Computed values

crystal; symmetry; method; energy of mixing ΔE_mix (reference states: K3AuGe4 and K3AuSi4, both in space group Pmmn) [meV per atom]
K6Au2Si5Ge3; Pm; DFT (r2SCAN); 5.082